Calculated properties

r²SCAN on r²SCAN+rVV10 geometries gives a surface Ge atom (bonded to 3 Ge, and to C of the adsorbate; 0.4 Å below the adsorbate-free surface's top heavy atom) beside reacted AlEt3 (split into C4H10Al (on Ge) and C2H5 (on Ge)) on bare Ge(100) in the p(2×2) buckled-dimer reconstruction (coverage 0.78 per nm²) (remark: other products may be lower) a Ge Bader charge (ground state) of 0.38 e and a Bader charge of Ge with the core hole (hole charge included) of 0.05 e.